{"formula": "GaN(0001), with three Cl for every four top Ga atoms", "case": "top Ga atom (originally bonded to 3 N and 2 Cl) carrying 1 acac (the surface has 1 Cl fewer), 1.05 nm² slab cell", "xc": "r2SCAN+rVV10", "remark": "the polar slab has an unscreened field", "Bader net atomic charge (NAC) of Ga [e]": 1.77, "net Bader charge of all ligands [e]": -0.65, "outward shift of the Ga atom [angstrom]": 0.02, "shortest surface bond of the Ga atom [angstrom]": 1.96, "number of remaining Ga–surface bonds": 3}
{"formula": "Si-Br bond scission by HF in the halogen-etched Si model cluster Si(SiH3)3-Br in water", "case": "1 further explicit water, etchant at 1 mol/L, associative path", "xc": "ωB97M-V/SMD//B3LYP-D4", "remark": "this method missed its lab check; rough, as its top isn't a saddle", "largest free energy barrier at 25 °C measured from the reactants or any preceding minimum [kJ mol⁻¹]": 82.3, "log10 of the Eyring rate constant per bond (s⁻¹) at 25 °C and 1 M etchant": -1.6, "log10 of the bimolecular Eyring rate constant per bond (L mol⁻¹ s⁻¹, 25 °C, dilute limit)": -1.6}
{"formula": "hydrogenated amorphous carbon (a-C:H, 36 at.% H, C96H54 cell)", "case": "one triplet O2 molecule", "xc": "transition-state theory on rev-vdW-DF2 on r2SCAN+rVV10 geometries", "remark": "not checked against measurements; the glass is a bond-switching model; the search can miss sites where the gas takes an electron or reacts; may hold only below about 10^5 Pa; uncertain by an order of magnitude or more; a real film may be far more permeable; in some cells a lower path may be missing, or another electronic state may be lower, or the top is approximate, as no saddle converged", "common logarithm of the infinite-dilution permeability in mol m⁻¹ s⁻¹ Pa⁻¹ at T = 25 °C (median of 5 supercells)": -37.3}
{"formula": "Si", "case": "Se-Sb pair (Se_Si–Sb_Si), total spin moment of 0 μB in the +1 charge state and 1 μB in the 0 charge state", "xc": "HISS", "remark": "it has rearranged away from the named sites", "ΔQ (+1/0) [amu^½ Å]": 0.86, "largest atomic displacement between the +1 and 0 charge states [angstrom]": 0.08}
{"formula": "alpha-quartz SiO2", "sg": "P3221", "case": "B on Si's site next to Ga on Si's site, charge -1, spin 1/2, about C1 symmetry, nucleus: Si with 4 O at 1.60 to 1.63 Å, 3.17 Å from the atom with the most spin", "xc": "PBEsol on HSE06 geometries", "site spin magnetisation (Voronoi-cell integration) [electrons]": 0.000}
{"formula": "melt-quenched amorphous InGaZnO4 (quench rate 3 K/ps)", "case": "O atom (bonded to 1 In, 2 Ga and 1 Zn; 2.80 Å from the defect) at an O vacancy holding two H (charge +2; as one H on metal and a hydroxyl; the missing O was bonded to 1 In, 1 Ga and 2 Zn; nearest metals Ga at 1.9 Å, Zn at 2.1 Å, Zn at 2.5 Å, In at 2.6 Å and Ga at 3.5 Å)", "xc": "DFT (r2SCAN)", "remark": "not checked against measurements; a learned potential made the glass; includes a lasting rearrangement of the glass; without the cell's charged background, about 0.2 eV higher per unit of positive charge; with the core hole its sign may differ", "initial-state contribution to the O 1s binding energy shift from the average over O atoms in the defect-free film [eV]": 0.41, "change in the atom's initial-state O 1s binding energy on introducing the defect [eV]": 0.07}
{"formula": "gaseous SiF3(dmae)", "case": "dmae: 2-dimethylaminoethoxo", "xc": "PBE0-D3(BJ)", "Si-L bond length (L bound through F) [angstrom]": 1.601, "Si-L bond length (L bound through O) [angstrom]": 1.640, "Si-L bond length (L bound through N) [angstrom]": 2.206, "IAO atomic charge at the Si centre [e]": 1.95, "Bader charge of the central Si atom [e]": 3.30}
{"formula": "Si3N4 on Si(001)", "case": "Si atom (bonded to 2 N at 1.65 to 1.77 Å and 2 Si at 2.38 to 2.40 Å; 1.6 Å from the defect's centre; 1.0 Å into the Si from the interface) at an N dangling bond (backed by two Si) (charge -1; 0.3 Å into the amorphous Si3N4 from the interface) in a stack", "xc": "hybrid DFT (HSE06)", "remark": "one small model of the interface", "IAO partial charge on Si in the ground state [e]": 0.93}